DFT results

monoclinic HfO2 (P21/c), Sn on Hf's site next to interstitial Li, net spin 1 μB at charge 0 and 0 μB at charge -1, in a metastable form at charge 0 by DD-r2SCAN (remark: one charge is never the lowest (negative U)) → mass-weighted displacement ΔQ between the charge states (0/-1) 2.15 amu^½ Å, largest displacement of an atom between the charge states (0/-1) 0.21 Å
zircon (ZrSiO4), point defect V_Zr, total magnetization (μB): 1 for q = -3, 0 for q = -4 by hybrid DFT (HSE06) (remark: one charge is never the lowest (negative U)) → mass-weighted displacement ΔQ between the charge states (-3/-4) 2.14 amu^½ Å, largest displacement of an atom between the charge states (-3/-4) 0.19 Å
near-interface Ga vacancy, Si3N4 on the polar faces of Al0.25Ga0.75N, 5.8 Å from interface 1 toward the Al0.25Ga0.75N bulk, metal-polar (0001) Al0.25Ga0.75N/Si3N4 boundary, bonds to 4 N by hybrid DFT (HSE06) (remark: one site in one model; the defect moves or rebonds away from this site; this method missed its lab check; includes rebonding) → mass-weighted displacement ΔQ between the charge states (+3/0) 11.2 amu^½ Å
4H-SiC (P63mc), vacancy of Si next to interstitial F, on the hexagonal site of Si, net spin 0 μB at charge +1 and 1 μB at charge 0 by hybrid DFT (HSE06) (remark: the same atoms are lower as another defect; the spin is unsure) → mass-weighted displacement ΔQ between the charge states (+1/0) 1.16 amu^½ Å, largest displacement of an atom between the charge states (+1/0) 0.20 Å
wurtzite AlN (No. 186), point defect Mo_Al, total magnetization (μB): 1 for q = +2, 2 for q = +1 by DD-r2SCAN → mass-weighted displacement ΔQ between the charge states (+2/+1) 1.05 amu^½ Å, largest displacement of an atom between the charge states (+2/+1) 0.09 Å
beta-Ga2O3 (C2/m), interstitial H next to interstitial O, net spin 1 μB at charge +2 and 0 μB at charge +1 by hybrid DFT (HSE06) (remark: the pair isn't bound at some charges) → mass-weighted displacement ΔQ between the charge states (+2/+1) 3.17 amu^½ Å, largest displacement of an atom between the charge states (+2/+1) 0.30 Å
diamond (C), H_i–As_C complex, total magnetic moment 1 μB for q = +1 and 0 μB for q = 0, metastable configuration at q = +1 by DD-r2SCAN (remark: the pair isn't bound at some charges) → mass-weighted displacement ΔQ between the charge states (+1/0) 1.00 amu^½ Å, largest displacement of an atom between the charge states (+1/0) 0.10 Å
zinc-blende GaAs (No. 216), V_Ga–O_As complex, total magnetization (μB): 2 for q = 0, 1 for q = -1 by hybrid DFT (HSE06) → mass-weighted displacement ΔQ between the charge states (0/-1) 3.55 amu^½ Å, largest displacement of an atom between the charge states (0/-1) 0.20 Å